Simulation summary

DFT-r2SCAN gives orthorhombic yttrium niobate [Cmcm] (remark: doubtful) a hole mass (harmonic mean over directions) of 2.181 m_e.